the fifth transition state in the aqueous cleavage of the Si-N bond of Si(NHSiH3)(NH2)2-NH2 (a cluster model of silicon nitride) by two HF, 3 further explicit waters, etchant at 1 mol/L, its parts already together, associative path; at this point: Si-N breaks by ωB97M-V/SMD//B3LYP-D4 → Wiberg bond index of the Si–N bond to the leaving group 0.11, IAO net charge q(Si) of the central atom 1.81 e, charge of the departing N atom in the intrinsic atomic orbital basis -0.84 e